Computed values

Formula & Case & Theory & Remark & net areal density of Mo atoms added per cycle at 100 °C [atoms/nm²] & net areal density of Si atoms added per cycle at 100 °C [atoms/nm²] & net areal density of Mo atoms added per cycle at 200 °C [atoms/nm²] & net areal density of Si atoms added per cycle at 200 °C [atoms/nm²] & net areal density of Mo atoms added per cycle at 300 °C [atoms/nm²] & net areal density of Si atoms added per cycle at 300 °C [atoms/nm²] \\
\hline
thermal ALD of MoSi2 on Si-terminated hexagonal MoSi2(10-11) from Mo(CO)6, then SiH4 & doses: 10 Pa for 2 s then 100 Pa for 10 s, with 5 s purges & a mean-field microkinetic model on rev-vdW-DF2 (worse than guessing on published processes) & this model missed its lab check; the model has no sink for the precursor's carbon, so any that stays limits growth; no growth of MoSi2; that may be false, as this functional puts deposition too far uphill & 0.00 & 0.00 & 0.00 & 0.00 & 0.00 & 0.00 \\